DFT results

With r2SCAN meta-GGA, we obtain for trigonal Al$_5$InAs$_6$ (space group P$\bar{3}$1m, No. 162) (-1% uniaxial strain along [1-100]) (remark: without LO-TO splitting) a highest-frequency Γ mode without LO–TO splitting of 358 cm^-1.
Calculations on monoclinic In$_5$P$_3$AsSb (space group Cm, No. 8) (+0.75% biaxial strain in the (001) plane) with SCAN+rVV10 (remark: doubtful: the gap is so narrow that the bands may be crossed or inverted) yield a theoretical E$_{gap}$ of 0.07 eV.
Calculations on tetragonal molybdenum digermanide with r2SCAN meta-GGA yield a ΔH$_f$ of -0.10 eV/atom.
Calculations on cubic ZrMnZn$_4$ (space group F$\bar{4}$3m, No. 216) with DFT (PBEsol) yield a ΔH$_f$ of -0.14 eV/atom.
With EAM (force field), we obtain for tetragonal MoPt$_2$Al (space group P4/mmm, No. 123) a Voigt–Reuss–Hill shear modulus of 46.04 GPa, an E$_{VRH}$ of 127.6 GPa, an elastic stiffness coefficient c$_{11}$ of 254.0 GPa, an elastic stiffness coefficient c$_{12}$ of 132.7 GPa, an elastic stiffness coefficient c$_{13}$ of 168.5 GPa and an elastic stiffness coefficient c$_{33}$ of 219.8 GPa.
Calculations on monoclinic KNaZn$_3$O$_4$ (space group Cm, No. 8) with MACE-MPA-0 (machine-learned potential) yield a softest optical mode frequency at q = 0 (negative if unstable) of 86.17 cm^-1.
With DFT (PBEsol), we obtain for orthorhombic ZrSiC$_2$ (space group Pmn2$_1$, No. 31) a mean atomic volume of 11.5 Å³ per atom.
Calculations on Cd4S3Te (space group Cm) (-1.5% uniaxial strain along [100], other dimensions held) with r2SCAN meta-GGA yield a softest optical mode frequency at q = 0 (negative if unstable) of 29.03 cm^-1.